With DFT-HSE06, we obtain for Ag5BiO4 (space group P21/c) a calculated band gap of 2.56 eV. Calculations on Sc4Ag2In5 (space group P2/m, no. 10) with DFT-r2SCAN yield a calculated band gap of 0.00 eV.